Simulation summary

Compound	Symmetry	System	Theory	Remark	Result
silicon-I	-	gold at a substitutional site	r2SCAN with HSE06 band edges	-	most positive stable charge 1 e; lower end of the stable charge-state range -1 e
CuAu-ordered GaAlAs2	P-4m2	interstitial B, an ordered alloy	HSE06	a lower state may be missing; a further charge may be stable; this method missed its lab check	most positive stable charge 1 e; lower end of the stable charge-state range -1 e
Cu2O	Pn-3m	C on O's site	HSE06	a charge may not be stable	most positive stable charge 1 e
rhombohedral YOF	R-3m	Ta on Y's site	HSE06	a further charge may be stable	most positive stable charge 2 e
α-quartz germanium dioxide	-	interstitial magnesium	HSE06	a further charge may be stable; a lower state may be missing; this method missed its lab check	most positive stable charge 2 e; lower end of the stable charge-state range 0.00 e
α-quartz silica	P3₂21, trigonal	silicon-site antimony	HSE06	this method missed its lab check	most positive stable charge 1 e; lower end of the stable charge-state range -1 e
zinc-blende CdS	F-43m	interstitial Mo	DD-RSH-CAM	a lower state may be missing; a further charge may be stable; this method missed its lab check	most positive stable charge 4 e; lower end of the stable charge-state range 0.00 e
tetragonal zirconia	-	zirconium-site lithium	DD-RSH-CAM	a further charge may be stable	most positive stable charge 2 e; lower end of the stable charge-state range -3 e
hexagonal lanthanum oxide	-	interstitial nickel	HSE06	a lower state may be missing; a charge may not be stable; the carriers may be the host's own; a further charge may be stable; this method missed its lab check	most positive stable charge 4 e
zinc-blende ZnSe	F4̄3m, cubic	interstitial lithium	r2SCAN with HSE06 band edges	a lower state may be missing	most positive stable charge 1 e; lower end of the stable charge-state range 0.00 e
zinc-blende aluminum phosphide	F4̄3m, cubic	aluminum-site titanium	DD-RSH-CAM	this method missed its lab check	most positive stable charge 1 e; lower end of the stable charge-state range -1 e
cubic aluminum antimonide	-	aluminum-site chromium	r2SCAN+rVV10 with HSE06 band edges	this method missed its lab check	most positive stable charge 1 e; lower end of the stable charge-state range -2 e
2H-WSe2	P63/mmc	F on Se's site	r2SCAN+rVV10 with HSE06 band edges	this method missed its lab check	most positive stable charge 1 e; lower end of the stable charge-state range -1 e
bixbyite indium oxide	Ia3̄, cubic	interstitial zinc	HSE06	a further charge may be stable; a lower state may be missing; this method missed its lab check	most positive stable charge 2 e; lower end of the stable charge-state range 0.00 e
Dy₂O₃ (dysprosium oxide)	Ia3̄, cubic	dysprosium-site magnesium, Wyckoff 8a site, 6-fold coordinated by O, mean neighbour distance 2.28 Å	DD-RSH-CAM	a further charge may be stable; this method missed its lab check	most positive stable charge 3 e; lower end of the stable charge-state range -1 e
zinc-blende GeSi	F-43m	Ni on Si's site	HSE06	a further charge may be stable; this method missed its lab check	most positive stable charge 0.00 e